First-principles data

Bi₅Ru₂O₁₂ (C2/m) was studied in r2SCAN shifted to the HSE06 gap, where its calculated excess of the optical onset over the energy gap equals 0.16 eV, its direct absorption onset at α = 10 μm⁻¹ equals 1.86 eV, its direct absorption coefficient at 589 nm equals 29 per μm and its ideal PCE at 0.5 μm absorber thickness (direct transitions only) equals 25.5 %.